Within HSE06, the (110) surface of HfTi3C2N2 [P4mm] (10.9 Å film) is found to have a calculated energy band gap of 0.0 eV.

Within r2SCAN+D3(BJ), a neutral H<sub>i</sub> center in SrMg<sub>5</sub> [P6/mmm] (72-atom cell, Mg-rich growth conditions) (remark: doubtful: it includes the strain energy of another functional's geometry) is found to have an E<sub>form</sub> of -0.3 eV.

Within r2SCAN, the (10-11) facet of SrAs<sub>2</sub>O<sub>6</sub> [P6<sub>3</sub>/mcm] (3.9 Å slab) is found to have an ionization potential (IP) of 8.1 eV.

The (010) facet of LaScC [Pmmn] (13.7 Å slab) was studied in r2SCAN, where its γ<sub>surf</sub> equals 0.9 J m⁻².

Within r2SCAN+SOC, a neutral Pd<sub>Ga</sub> center in RhPdGa [I4mm] (27-atom host supercell, chemical potentials taken from the elemental phases) is found to have an E<sub>form</sub> of 1.8 eV.

A neutral V<sub>Te</sub> center in a sheet of AlGeTe<sub>3</sub> (40-atom host supercell) was studied in mBEEF, where its ionization potential (IP) equals 5.7 eV.

Within GAM, delafossite AgInO2 [R-3m] is found to have a G<sub>Hill</sub> of 31.22 GPa, a VRH-averaged elastic modulus E of 84.58 GPa and a Poisson's ratio (Voigt–Reuss–Hill average) of 0.355.

Ga<sub>2</sub>GeS [I-42d] was studied in GLLB-SC, where its electron band mass equals 0.08 m0.

Within r2SCAN, a neutral V<sub>Sb</sub> center (site 3 of 5) in In<sub>5</sub>AlAsSb<sub>5</sub> [Cm] (36-atom host supercell) is found to have an average outward movement of the atoms coordinating the defect site of -0.189 angstrom and a largest atomic shift in the host crystal of 0.916 angstrom.

The (10-10) facet of AgSnCl<sub>3</sub> [R-3] (4.1 Å slab) was studied in HSE06, where its ionization potential (IP) equals 6.9 eV.

Within GAM, ordered ZrRhSb<sub>0.25</sub>As<sub>0.75</sub> [P-43m] is found to have a birefringence Δn (n<sub>e</sub> − n<sub>o</sub>) of 0.000.

The (001) facet of CaPd<sub>4</sub>Ge<sub>2</sub> [P4<sub>2</sub>/mnm] (7.7 Å slab) was studied in HSE06 (remark: doubtful: it includes the strain energy of another functional's geometry), where its γ<sub>surf</sub> equals 1.3 J m⁻².

Ca<sub>2</sub>RhF<sub>8</sub> [C2/m] was studied in r2SCAN, where its maximum spin magnetic moment on a single atom equals 0.619 μ_B.

Within r2SCAN, the (10-10) surface of LaPdCd [P-62m] (13.2 Å film) is found to have a γ<sub>surf</sub> of 1.1 J m⁻².

Cs<sub>2</sub>MoOCl<sub>5</sub> [I4mm] was studied in r2SCAN, where its maximum spin magnetic moment on a single atom equals 0.481 μ_B.

Hf2ZrO [C2] was studied in r2SCAN, where its ρ<sub>calc</sub> equals 11.13 g/cm3, its average nearest-neighbor distance equals 2.241 angstrom, its lattice constant a equals 5.603 angstrom, its lattice constant b equals 9.650 angstrom, its cell length c equals 5.123 angstrom and its angle β between the conventional lattice vectors a and c equals 90.57 deg.

A Sc<sub>Ba</sub> center (site 2 of 2) in Ba<sub>3</sub>W<sub>2</sub>O<sub>9</sub> [R-3m] (on 1 of 6 sublattice sites) was studied in r2SCANh (remark: doubtful), where its net spin magnetization integrated over the cell equals 1 μ_B.

Within MGGAC, PtNi<sub>2</sub>Cu<sub>3</sub>Al<sub>6</sub> [P4mm] is found to have an average DOS within approximately ±0.4 eV of the Fermi level of 0.238 states/eV per atom.

Within HSE06, the (11-20) surface of Sc2SiSe [R-3m] (7.6 Å film) is found to have a work function φ of 4.1 eV.

Mg<sub>4</sub>BiSbP<sub>2</sub>O<sub>12</sub> [Amm2] was studied in PBEsol, where its E<sub>form</sub> equals -2.4 eV/atom.

Cd4HgS4Se [Imm2] was studied in TM, where its calculated lowest direct band-gap energy E<sub>dir</sub> equals 0.614 eV.

Within HISS+SOC, a neutral V<sub>S</sub> center (site 3 of 5) in Cd<sub>4</sub>Zn<sub>3</sub>S<sub>5</sub>Te<sub>2</sub> [R3m] (42-atom host supercell) is found to have a calculated energy separation between the highest filled and lowest empty states of 0.174 eV.

A Zn<sub>Al</sub> center (next to 4 Co and 4 Ni) in CoNi<sub>3</sub>Al<sub>4</sub> [Pmmm] (on 1 of 16 sublattice sites) was studied in HSE12s, where its average DOS within approximately ±0.4 eV of the Fermi level equals 0.302 states/eV per atom.

TaNi4P2 [P42/mnm] was studied in MACE-MPA-0 (machine-learned potential), where its E<sub>form</sub> equals -0.6 eV/atom.

Within r2SCAN+rVV10, copper(II) hexafluorozirconate [C2/m] (remark: doubtful) is found to have an electron band mass of 1.63 m0.

Within HSE06, the (001) facet of Au<sub>3</sub>Ga<sub>2</sub>Al [Pmmn] (10.5 Å slab) is found to have a calculated energy band gap of 0.0 eV.

A neutral Pt<sub>i</sub> center in La<sub>2</sub>VPt<sub>3</sub>Si<sub>4</sub> [P-4m2] (30-atom host supercell) was studied in PBEsol, where its average DOS within approximately ±0.4 eV of the Fermi level equals 0.519 states/eV per atom, its spin polarisation in the vicinity of the Fermi level equals 4.03 %, its net spin magnetization integrated over the cell equals 0.959 μ_B and its maximum spin magnetic moment on a single atom equals 0.855 μ_B.

Within r2SCAN, the (110) facet of Heusler YPd<sub>2</sub>Sn (7.1 Å slab) is found to have a work function φ of 3.6 eV.

ordered Y<sub>2</sub>Fe<sub>2</sub>In<sub>0.5</sub>Ga<sub>0.5</sub> [C2/m] was studied in optB86b-vdW, where its average DOS within approximately ±0.4 eV of the Fermi level equals 0.965 states/eV per atom.

The (010) facet of Sr<sub>2</sub>ZrO<sub>4</sub> [Pbam] (15.3 Å slab) was studied in r2SCAN+rVV10, where its ionization potential (IP) equals 4.5 eV.

Within HSE06, a Rh<sub>S</sub> center in hexagonal gallium(II) sulfide (on 1 of 16 sublattice sites) is found to have a calculated largest spacing between adjacent energy levels near the Fermi level of 1.455 eV and a calculated energy separation between the highest filled and lowest empty states of 0.000 eV. When undoped GaS (P63/mmc) is measured, the band gap is 2.5 eV.

Within WC, the (100) facet of LaYBC<sub>2</sub> [I4mm] (9.4 Å slab) (remark: doubtful: it includes the strain energy of another functional's geometry) is found to have a γ<sub>surf</sub> of 1.7 J m⁻².